SrHfO<sub>3</sub> with the perovskite structure, (111) film at +2% biaxial strain, space group P21/c, pseudocubic axes a ≤ b ≤ c; PBEsol on r2SCAN+rVV10 geometries (remark: not checked against measurements); mean Born effective charge of Sr along a: 2.52 e; mean Born effective charge of Sr along b: 2.52 e; mean Born effective charge of Sr along c: 2.48 e; mean Born effective charge of Hf along a: 5.72 e; mean Born effective charge of Hf along b: 5.72 e; mean Born effective charge of Hf along c: 5.73 e
gas-phase dissociation BBr3(OMe2)⁺ → BBr2(OMe2) + Br⁺; ωB97M-V//ωB97X-D3(BJ) (remark: not checked against measurements); dissociation energy at 0 K: 6.80 eV
gas-phase addition TS for VOCl<sub>3</sub> + SiH<sub>4</sub> → V(SiH<sub>3</sub>)(OH)Cl<sub>3</sub>, singlet path; ωB97X-D3(BJ); H-Si distance (breaking bond): 1.90 Å; H-Si Mayer bond order (breaking bond): 0.24; V-Si distance (forming bond): 2.62 Å; V-Si Mayer bond order (forming bond): 0.66; H-O distance (forming bond): 1.27 Å; H-O Mayer bond order (forming bond): 0.41
a-SiO<sub>2</sub> (4.1 OH/nm²), surface O atom (bonded to Si, and to Hf of the adsorbate; accepting an H bond from O; 0.6 Å below the adsorbate-free surface's top heavy atom; one of 2 alike) beside the adsorbed product of the step O-H* + O-Hf(C5H5)(NMe2)2* → (O)2Hf(C5H5)(NMe2)* + HNMe2 (earlier: HfCp(NMe2)3 binds at O-H and loses NMe2 as HNMe2), coverage 0.69 per nm²; HSE06 ΔSCF on r2SCAN+rVV10 geometries (remark: its lab check passed, but had no case like this; one small patch, and a learned potential made the glass; the surface is metastable, as it has a lower form; the product may have lower forms); core-level O 1s binding energy (from the vacuum level of the adsorbate-free surface, calibrated to one measured line): 537.18 eV; core-level O 1s binding-energy shift (relative to the substrate's own line): -0.99 eV
MoSi<sub>2</sub> (moly disilicide) (I4/mmm, tetragonal), randomly distributed N interstitials, 12.2 per 100 lattice sites, atoms at rest, averaged over directions; r2SCAN + Kubo-Greenwood on PBEsol geometries (remark: not checked against measurements; the true value may be far higher, owing to localization; the host has few or slow carriers, so it may be off severalfold; not fully relaxed); residual resistivity: 679 μΩ cm; residual resistivity per defect concentration: 56 μΩ cm per % of sites
otherwise H-covered 4H-SiC(11-20), reaction CH3* + H* → CH4(g) (recombinative desorption) at two bonded surface atoms (Si-CH3 and C-H), 1.07 nm² cell; ωB97M-V//r2SCAN+rVV10 (remark: r2SCAN+rVV10 missed its lab check on barriers); activation barrier: 3.69 eV; reverse barrier (from the adsorbed products): 1.04 eV
Rh (Fm-3m), randomly placed interstitial N atoms, 2.9 per 100 lattice sites, atoms at rest, averaged over directions; PBEsol + Kubo-Greenwood (remark: not checked against measurements); residual resistivity: 7.0 μΩ cm; residual resistivity per defect concentration: 2.4 μΩ cm per % of sites
the gas-phase protolysis CuI + HCOOH → Cu(HCOO) + HI; collision-limit rate theory on PBE0-D3(BJ)//ωB97X-D3(BJ) (remark: the same calculation in ωB97M-V missed its lab check on rates; no saddle was found, and the real rate may be far lower); log10 of an upper bound on the rate constant in cm³ molecule⁻¹ s⁻¹ (100 °C, high-pressure limit): -23.1; log10 of an upper bound on the rate constant in cm³ molecule⁻¹ s⁻¹ (200 °C, high-pressure limit): -20.3; log10 of an upper bound on the rate constant in cm³ molecule⁻¹ s⁻¹ (300 °C, high-pressure limit): -18.4; log10 of an upper bound on the rate constant in cm³ molecule⁻¹ s⁻¹ (400 °C, high-pressure limit): -17.1